Computed values

Cr₂Ni₅Pt in I4/mmm, #139 | MACE-MPA-0 (machine-learned potential) | G_Hill: 108.6 GPa | VRH Young's modulus: 274.2 GPa | largest normal-mode wavenumber at the simulation cell's Brillouin-zone center: 274.5 cm⁻¹ | excess enthalpy over a mechanical mixture of Pm3̄m CrPt₃ and Pm3̄m CrNi₃: -10.89 meV per atom | Hill-averaged Poisson ratio: 0.263 | longitudinal wave speed cL in a polycrystal: 5.748 km/s
LuCuOTe in P4/nmm, #129 | DFT-PBEsol | G_Hill: 37.49 GPa | VRH Young's modulus: 98.41 GPa | elastic constant C11: 176.3 GPa | elastic constant C12: 51.00 GPa | elastic constant C13: 56.32 GPa